LMBJ predicts that C4H6N6O3 in C2/c has a calculated band gap of 2.9 eV.